Computed values

1. vacuum-separated Hf$_{0.5}$Zr$_{0.5}$O$_2$ (101) slab containing 6 cation planes and constructed from the tetragonal structure (space group P42/nmc), Miller indices referred to a 3.6 × 3.6 × 5.2 Å cell, alternating Hf and Zr planes, clean surface: one-shot HSE06 on r2SCAN+rVV10 orbitals and geometries (remark: not checked against measurements; the k-mesh can miss a band edge) bulk-referenced electron affinity (average of the two surfaces) 2.29 eV
2. free-standing (011) slab of monoclinic (P21/c) HfO$_2$ with 8 cation layers, after replacement of 1 O with 1 NH per 37 Å² on each of the two surfaces: one-shot HSE06 on r2SCAN+rVV10 orbitals and geometries (remark: not checked against measurements; sensitive to the arrangement of H; the k-mesh can miss a band edge) bulk-referenced electron affinity (average of the two surfaces) 1.38 eV
3. free-standing (110) slab of monoclinic (P21/c) ZrO$_2$ with 5 cation layers, clean surface: r2SCAN+rVV10 (remark: not checked against measurements; the k-mesh can miss a band edge) electron affinity E$_{ea}$ of the termination with the higher vacuum energy, using the bulk conduction band edge 2.02 eV, E$_{vac}$ − E$_{CBM}$(bulk) at the face with the lower vacuum level 1.99 eV
4. freestanding anatase-phase (I41/amd) TiO$_2$ nanosheet with (001) faces and 6 cation layers, 2 by 2 cell, each surface having taken up 3 H$_2$O for every 57 Å²: one-shot HSE06 on r2SCAN+rVV10 orbitals and geometries (remark: not checked against measurements; sensitive to the arrangement of H; one-shot gaps come out too wide in this compound; the k-mesh can miss a band edge) average electron affinity (EA) of the top and bottom surfaces 3.71 eV, theoretical band gap (counting any surface states) 4.1 eV